Calculated properties

At the rVV10 level, vanadium diselenide (space group R3m, No. 160) (2 GPa) shows a lowest optical phonon frequency at Γ (imaginary shown as negative) of 122.7 cm-1. According to MACE-MPA-0 (machine-learned potential), Zr3CuZn2 intermetallic (space group P4mm, No. 99) has a lowest optical phonon frequency at Γ (imaginary shown as negative) of 72.70 cm-1.